Computed values

DFT-r2SCAN run on KCO2N5 (P21/c) finished: bulk over shear modulus = 2.85, longitudinal sound speed = 3.29 km/s, transverse sound speed = 1.61 km/s, mean sound speed = 1.81 km/s, Debye temperature = 223 K, minimum lattice thermal conductivity = 0.62 W/(m K)
DFT-r2SCAN run on rhombohedral Ca3ScRhO6 (R-3c) finished: electrons per atom (filled shells, Sc 3d) = 1.3, band centre from the valence band top (filled shells, Sc 3d) = -3.63 eV, electrons per atom (filled shells, Rh 4d) = 7.3, band centre from the valence band top (filled shells, Rh 4d) = -2.72 eV, electrons per atom (filled shells, O 2p) = 5.2, band centre from the valence band top (filled shells, O 2p) = -3.36 eV